- palladium silicide (space group P6̄2m), Hf in solid solution, chemical potentials bounded by the elemental phases or spontaneous vacancy formation, competing compounds not considered: RPBE on r²SCAN geometries (remark: the same calculation in r2SCAN missed its lab check; this route is in doubt) activation energy for Pd-vacancy-mediated diffusion at equilibrium under Pd-rich conditions, referenced to the most stable site 4.14 eV, Q (V_Pd mechanism, equilibrium, Si-rich, from the most stable site) 1.61 eV